First-principles data

Formula  Symmetry  Theory  Cell volume per atom [Å³/atom]
Al2B2SbAs3  Cm  HISS  19.1
ordered LaAl0.5In0.5O3  P21/c  r2SCAN+rVV10  12.4